Computed values

At the r²SCAN ΔSCF on r²SCAN+rVV10 geometries level, a Si atom (bonded to 4 Br, and to 2 O of the surface) of intact adsorbed SiBr4 on hydroxylated monoclinic HfO₂(1̄11) surface (2.3 terminal OH/nm², 2.3 bridging OH/nm²) (surface concentration Γ = 0.76 nm⁻²) (remark: not checked against measurements; partly dissociated, with a bond stretched by over 18%; at best metastable, as a reacted form is lower) shows a Si 2p3/2 binding energy shift relative to Si bonded to 4 Br in gas-phase SiBr₄ of -1.82 eV, an initial-state contribution to the Si 2p3/2 core-level shift relative to Si bonded to 4 Br in gas-phase SiBr₄ of -0.67 eV and a Si 2p3/2 core-level shift minus its initial-state part, relative to Si bonded to 4 Br in gas-phase SiBr₄ of -1.15 eV.
At the r²SCAN ΔSCF on r²SCAN+rVV10 geometries level, a Si atom (bonded to N and 3 C) of intact adsorbed SiMe3(NMe2) on clean GaN(101̄0) (surface concentration Γ = 1.01 nm⁻²) (remark: not checked against measurements; at best metastable, as a reacted form is lower) shows a Si 2p3/2 CLS (reference: Si bonded to N and 3 C in SiMe3(NMe2) vapor) of 0.32 eV, an initial-state Si 2p3/2 core-level shift vs. Si bonded to N and 3 C in gas-phase Me3SiNMe2 of 1.53 eV and a final-state (screening) contribution to the Si 2p3/2 binding-energy shift relative to Si bonded to N and 3 C in gaseous SiMe3(NMe2) of -1.21 eV.
According to PBEsol ΔSCF on r²SCAN+rVV10 geometries, a Si atom (in Cl3Si; bonded to 3 Cl, and to O of the surface) of the adsorbed product of the step Si2Cl6 → SiCl3* + SiCl3* (SiCl3 = trichlorosilyl) on bare r-TiO₂(110) (rutile phase) (surface concentration Γ = 0.87 nm⁻²) (remark: not checked against measurements; the product may have lower forms) has a ΔBE(Si 2p3/2) vs. Si bonded to 3 Cl and Si in Si₂Cl₆(g) of -0.51 eV.
At the r²SCAN ΔSCF on r²SCAN+rVV10 geometries level, a Si atom (in I2Si; bonded to 2 I, and to Ta of the surface) of reacted SiI4 (split into I2Si (on Ta) and 2 × I (on Ta)) on bare cubic TaN(100), distorted (coverage 0.65 per nm²) (remark: not checked against measurements; the thin slab distorts; the surface is metastable, as it has a lower form; the slab is probably too thin, so it may be 0.4 eV off; other products may be lower) shows a XPS chemical shift of Si 2p3/2 vs. Si bonded to 4 I in SiI₄(g) (adsorbate-free surface work function added) of -5.89 eV, a Si 2p3/2 binding-energy shift excluding final-state relaxation, with the pre-adsorption surface work function added (reference: Si bonded to 4 I in gas-phase SiI₄) of -3.67 eV and a final-state (FS) term of the Si 2p3/2 CLS (ref. Si bound to 4 I in SiI₄ gas, adsorbate-free surface WF added) of -2.22 eV.